First-principles data

crystal, space group, system, theory, mean distance to the nearest neighbour [Å], height between the outermost atoms [Å], mean spacing of the layers [Å]
CuI2O2Sr2, "I4/mmm, no. 139", "atomically thin sheet, 2-layer slab", PBE+D3(BJ), 2.565, 16.62, 9.798